crystal & space group & case & method & magnetic moment [μB per atom] \\
\hline
lacunar spinel V$_{4}$GeSe$_{8}$ & - & - & PBEsol & 0.32 \\
BaCuCoF6 & C2 & (100) surface, 11.2 Å film & HSE06 & 0.44 \\